DFT results

| Formula | Symmetry | Case | Functional | Remark | Result |
|---|---|---|---|---|---|
| WOF$_4$ + Al(CH$_3$)$_2$Cl → WOClF$_3$ + Al(CH$_3$)$_2$F (gas-phase ligand exchange) | - | - | ωB97M-V//ωB97X-D3(BJ) | not checked against measurements | enthalpy of reaction at 298 K 4.5 kJ/mol; Gibbs free energy of reaction at 100 °C and 1 bar -0.6 kJ/mol; Gibbs free energy of reaction at 200 °C and 1 bar -1.9 kJ/mol; Gibbs free energy of reaction at 300 °C and 1 bar -3.2 kJ/mol; Gibbs free energy of reaction at 400 °C and 1 bar -4.6 kJ/mol |
| B3 aluminum arsenide | - | V$_{\mathrm{Al}}$-Te$_{\mathrm{As}}$ associate, lowest formation energy configuration for each q | DFT-HSE06 | the spin is unsure; not checked against measurements | relaxation volume ΔV$_{rel}$ of the 0 charge state 2.1 Å³; (dE_f/dε_∥)_min over orientations, (001) biaxial strain, tension positive, q = 0 -36 meV/%; (dE_f/dε_∥)_max over orientations, (001) biaxial strain, tension positive, q = 0 2 meV/%; strain sensitivity of the defect formation energy under [110] uniaxial tensile stress, signed minimum over orientations (q = 0) -35 meV/%; rate of change of the formation energy with uniaxial-stress tensile strain along [110], q = 0, highest value over orientations 5 meV/% |
| the gas-phase protolysis Hf(N(CH3)2)4 + HI → Hf(N(CH3)2)3I + HN(CH3)2 | - | - | r2SCAN-D4//ωB97X-D3(BJ) | the same calculation in ωB97M-V missed its lab check on transition metals' reaction enthalpies | enthalpy of reaction at 298 K -111.8 kJ/mol |
| amorphous In-Ga mixed oxide with a molar In-to-Ga ratio of 1:2 | - | 13 non-hydroxyl O atoms (those within 4 Å of the defect) at interstitial H (charge -1; as a hydroxyl; nearest metals Ga at 2.3 Å, Ga at 2.5 Å, Ga at 2.5 Å, Ga at 2.6 Å and In at 3.0 Å) | DFT-r2SCAN | not checked against measurements; a learned potential made the glass; metals trap two of the electrons, and in HSE06 such forms are almost never as stable as charge +1; includes a lasting rearrangement of the glass; without the cell's charged background, about 0.2 eV higher per unit of positive charge | mean initial-state O 1s core-level shift (CLS) in binding energy vs. the same atoms without the defect -0.04 eV |
| non-crystalline MgAl$_2$O$_4$ | - | reaction Al-O + HF → Al-F + H-O of one molecule with one Al-O bond, attack on Al with 5 O ligands, at one bond of length 1.84 Å selected for a low TS, leaving O attached to 2 Al and 1 Mg at 94° and 141° relative to the bond | r2SCAN+rVV10 | this method missed its lab check on reaction energies; a learned potential made the glass; other bonds change too; the search is unsure in glasses with a metal; the attacked bond doesn't fully break | Gibbs free energy of reaction at 25 °C with each gas at 1 bar -0.89 eV; Gibbs free energy of reaction at 400 °C with each gas at 1 bar -0.32 eV; Gibbs free energy of reaction at 900 °C with each gas at 1 bar 0.42 eV |
| gas-phase reaction MoO2(acac)2 + cyclo[NHSiH2NHSiH2] → MoO(cyclo[NSiH2NHSiH2])(acac)2(OH) | - | second reactant: a molecular model of a silazane ring of two Si; surface modeled: silicon nitride; acac: acetylacetonate | transition-state theory with Eckart tunneling on PW6B95-D3(BJ)//ωB97X-D3(BJ) | not checked against measurements; a structure keeps a stray imaginary mode | base-10 logarithm of the limiting high-pressure rate constant k$_∞$ in cm³ molecule⁻¹ s⁻¹ at 100 °C -33.0; base-10 logarithm of the limiting high-pressure rate constant k$_∞$ in cm³ molecule⁻¹ s⁻¹ at 200 °C -29.6; base-10 logarithm of the limiting high-pressure rate constant k$_∞$ in cm³ molecule⁻¹ s⁻¹ at 300 °C -27.4; base-10 logarithm of the limiting high-pressure rate constant k$_∞$ in cm³ molecule⁻¹ s⁻¹ at 400 °C -25.7 |
| amorphous InGaZnO_x (In/Ga/Zn molar ratio 3/2/1) | - | 10 O atoms (those within 4 Å of the defect) at an O vacancy (charge +2; the missing O was bonded to 2 In and 1 Ga; nearest metals Ga at 2.3 Å, In at 2.5 Å, In at 2.6 Å, Zn at 2.9 Å and In at 3.1 Å) | DFT-r2SCAN | not checked against measurements; a learned potential made the glass; without the cell's charged background, about 0.2 eV higher per unit of positive charge | mean initial-state O 1s core-level shift (CLS) in binding energy vs. the same atoms without the defect -0.04 eV |
| MoF$_5$* → MoF$_4$* + F* on Mo(110) with 10.7 × 10¹⁴ F atoms/cm² present beforehand | - | slab cell with a surface area of 1.12 nm² | harmonic transition-state theory on rev-vdW-DF2 | this method missed its lab check on clean surfaces' barriers; the layer rearranges into a higher form than its reference, and a lower one may exist; an adsorbed state may be short-lived; it may split as it lands; the layer has a lower arrangement that the search missed; may be too fast, as any rise to the separated fragments isn't counted | log10 of the rate constant of the forward reaction in s⁻¹ at 200 °C 10.0; log10 of the rate constant of the forward reaction in s⁻¹ at 300 °C 10.4; log10 of the rate constant of the forward reaction in s⁻¹ at 400 °C 10.7 |
| a Si dangling bond (backed by two O and one Si) near the interface of SiO2 on Si(111) | - | 1.4 Å into the amorphous SiO2 from interface 1, total charge 0, reaction: Si-H + H′2 → Si-H′ + HH′ | RPBE + transition-state theory with a kT/h prefactor | one path at one site in one model; the same calculation in HSE06 missed its lab check | common logarithm of the forward rate coefficient in s⁻¹, with zero-point correction, at 125 °C -11.1; common logarithm of the forward rate coefficient in s⁻¹, with zero-point correction, at 400 °C -1.0; log10(k$_{rev}$/s⁻¹) with zero-point energy correction at 125 °C -11.0; log10(k$_{rev}$/s⁻¹) with zero-point energy correction at 400 °C -1.0 |
| α-cristobalite SiO2(101) with 4.9 single silanols per nm² | - | loss peak (mostly the O-H stretch of OH bonded to Ru and Si) in the infrared difference spectrum (after less before, reacting groups only, field normal to the surface, 20 cm-1 line width) of the step O-Ru(C5H5)* + H2O → O-Ru(OH)* + CpH (earlier: RuCp2 binds at O-H and loses Cp as CpH), 1.6 nm² cell | r2SCAN+rVV10 | such values missed their lab check in r2SCAN+rVV10; the product may have lower forms | wave number (harmonic) 3784 1/cm |
| zinc-blende ZnS | F-43m | Ge$_{\mathrm{Zn}}$ | DFT-HSE06 | - | maximum stable charge state 2 e; lowest value of q among the stable charge states 0.00 e |
| copper dialuminide | I4/mcm | Mn_Cu + F_i defect complex, θ structure, 96-site cell, d = 4.59 Å, no host atom neighbouring both, F with 2 Al neighbours | RPBE on rescaled r2SCAN geometries | not checked against measurements; the functionals find different magnetic states | E$_b$ (positive if bound) -0.017 eV |
| beta-silicon nitride | P6$_3$/m | Si$_{\mathrm{N}}$-Ge$_{\mathrm{Si}}$ associate, charge +2, Cs symmetry, local vibrational mode: the 2nd highest of 3, mostly of atoms other than the defect's Si, in a phonon gap | DFT-r2SCAN | its lab check passed, but had no case like this | wave number within the harmonic approximation 807 1/cm |
| HF$_2$⁻-induced Si–C bond scission in Si(OH)$_3$–CH$_3$ (low-k OSG cluster model) in aqueous solution | - | 6 additional explicit water molecules, 1 M etchant, associative mechanism | ωB97M-V/C-PCM//B3LYP-D4 | this method missed its lab check; the change with temperature is unreliable | per-bond log10 TST rate (rate in s⁻¹) for 1 M etchant at T = 80 °C -11.3 |
| lone Pd adatom on bare anatase TiO$_2$(101) | - | - | transition-state theory on PBEsol with r2SCAN+rVV10's prefactor | the same calculation in r2SCAN+rVV10 missed its lab check on barriers | single-path hopping rate in the second most favorable direction at 25 °C 42 s⁻¹; single-path hopping rate in the second most favorable direction at 100 °C 7900 s⁻¹; single-path hopping rate in the second most favorable direction at 250 °C 3.2e+06 s⁻¹; single-path hopping rate in the second most favorable direction at 400 °C 8.8e+07 s⁻¹ |
| pristine Ge(100) in the p(2×2) buckled-dimer reconstruction after an uptake of 12.5 Cl atoms nm⁻² | - | recoil ejection of GeCl2 from the surface, 3.313 eV center-of-mass recoil of GeCl$_2$ along the outward normal, with its Ge atom 1.46 Å below the highest atom and 2 Ge-Ge bonds to the substrate, cell area 1.28 nm², T = 0 K, one trajectory | r2SCAN molecular dynamics | - | rise in potential energy 24.79 fs into the simulation 0.57 eV; rise in potential energy 56.02 fs into the simulation 1.41 eV; rise in potential energy 96.21 fs into the simulation 2.09 eV; rise in potential energy 149.79 fs into the simulation 2.31 eV; rise in potential energy 216.77 fs into the simulation 2.62 eV; rise in potential energy 297.15 fs into the simulation 2.67 eV |
| (Mg, W) co-doped SrHfO$_3$ perovskite (1 Mg and 1 W on Hf sites per 8 f.u.) | - | lowest in energy of the arrangements tried, relaxed to σ$_{ij}$ = 0, P-1 space group | HSE06 on r2SCAN+rVV10 geometries | not checked against measurements | calculated bandgap 3.6 eV |
| the reaction SiH2Cl2* → SiHCl2* + H* on Si-terminated PtSi(011) (axes b < a < c) precovered with 17.7 Pt per nm² | - | 1.58 nm² cell | harmonic transition-state theory on optB88-vdW//rev-vdW-DF2 | the same calculation in rev-vdW-DF2 missed its lab check on clean surfaces' barriers | log₁₀ of the surface reaction probability per collision from the gas phase at 300 °C 0.0 |
| tin-doped GaSb (F-43m) with a dopant concentration of 2.7×10²⁰ atoms/cm³ (1.56% of the gallium replaced) | - | periodic doping, neutral charge state, lattice vectors held at pristine r2SCAN+rVV10 values, SOC off | TASK on r2SCAN geometries | the same calculation in HSE06 missed its lab check | Burstein–Moss shift ΔE$_{BM}$ (undoped host, rigid bands, same electron concentration) 0.464 eV; electron effective mass from the plasma frequency (undoped host, rigid bands, same n) 0.160 mₑ; unscreened plasma energy E$_p$ for an equal density of conduction electrons in the frozen band structure of the undoped crystal 1.54 eV |
| h-BN | P63/mmc | N on B's site, net spin 1 μB at charge +1 and 0 μB at charge 0 | DD-r2SCAN | - | generalized coordinate change ΔQ, charge states +1/0 1.81 amu^½ Å; largest shift in atomic position between the relaxed +1 and 0 charge states 0.41 Å |
| amorphous In-Zn oxide (In:Zn = 1:2) | - | Zn atom (bonded to 4 O at 1.96 to 2.02 Å), defect-free, quenched sample 3 | LAK on r2SCAN geometries | such values missed their lab check; a learned potential made the glass; the sign means little, as η is near 1 | ⁶⁷Zn quadrupole coupling C_Q (eQV_zz/h) 11.6 MHz |
| gas-phase dissociative electron attachment e⁻ + WCl5(NMe3) → WCl4(NMe3) + Cl⁻ | - | - | r2SCAN-D4//ωB97X-D3(BJ) | not checked against measurements | 0 K thermochemical threshold energy -0.84 eV |
| an intermediate of the gas-phase ligand exchange Rh(Me-amd)(CO)2 + SiH3N(CH3)2 → Rh(N(CH3)2)(CO)2 + SiH3N(C(CH3)(NCH3))(CH3) | - | singlet, with both the old and the new bonds; Me-amd: N,N'-dimethylacetamidinate | r2SCAN-D4//ωB97X-D3(BJ) | not checked against measurements | enthalpy at 298 K with respect to the infinitely separated reactants -10.3 kJ/mol |
| Ti$_2$AlC | P6$_3$/mmc | gold diffusing by the vacancy mechanism, substituting for Al, as a complex with a vacant Al site | DFT-r2SCAN | not checked against measurements | solute–vacancy binding enthalpy at 0 K (positive when the pair is bound) 0.23 eV |